Calculated properties

Formula & Symmetry & System & Theory & Remark & Result \\
\hline
Pb₂(CO₃)F₂ & C2 & - & r2SCAN+rVV10 & - & formation energy -1.89 eV/atom \\
Cs2MoCl6 & I4/mmm & - & DFT (LDA) & - & depth of absorption at 30.4 nm by TDDFT 76.2 nm; depth of absorption at 58.4 nm by TDDFT 9.5 nm; reflectance at 30.4 nm by TDDFT 0.26 %; reflectance at 58.4 nm by TDDFT 13.4 %; depth of absorption at 30.4 nm over that at 58.4 nm 8.0 \\
Cs₂BiF₅ & P4/mmm & - & the Bethe-Salpeter equation (on r2SCAN's bands) & - & binding energy of the lowest singlet exciton by the Bethe-Salpeter equation 1.726 eV; height of the first bright exciton above the lowest singlet 0.000 meV; total oscillator strength of the first bright exciton 1.46 per nm³; best-polarised oscillator strength of the first bright exciton 4.4 per nm³; height of the lowest singlet exciton above the lowest triplet 448.1 meV \\
MoTcAl₂Si₂ & P4mm & - & DFT-r2SCAN & - & formation energy -0.49 eV/atom \\
LiI₃ & P6̄2c & - & r2SCAN+D4, for the best-conducting or the mean polarisation & - & photon energy at which transitions between bands give an ε2 of 1 for the best-conducting or the mean polarisation 0.74 eV; energy of the lowest plasmon for the best-conducting or the mean polarisation 4.55 eV \\
CsLuInF₇ & P4mm & - & DFT-r2SCAN & without LO-TO splitting & highest zone-center phonon frequency 564 cm-1 \\
BaSbO₂Cl & Cmcm & - & an independent-particle absorption spectrum (r2SCAN, shifted to HSE06's gap) & - & computed height of the onset of absorption above the band gap 0.70 eV \\
Ni₂InSbO₆ & R3 & - & PBEsol, harmonic & - & top of the phonon spectrum by PBEsol 628 cm⁻¹; most imaginary phonon (negative, or 0 if there is none) by PBEsol 0 cm⁻¹; lowest optical phonon at Γ (negative if imaginary) by PBEsol 147 cm⁻¹ \\
LuSbO₃ & R3m & gap: G0W0 & the Bethe-Salpeter equation (on r2SCAN's bands, from G0W0's gap) & - & computed photon energy of the first bright exciton (counted from G0W0's gap) 4.97 eV \\
Na3YF6 & Fm-3m & - & r2SCAN+rVV10 & - & net magnetic moment 0.00 μB/atom \\
half-Heusler ZrIrAs & - & - & DFT-HSE06 & - & computed band gap 1.13 eV \\
SrThN₂ & P6₃/mmc & - & r2SCAN+rVV10 & - & density 7.97 g/cm³; energy above competing phases 21 meV/atom; cohesive energy 6.05 eV/atom \\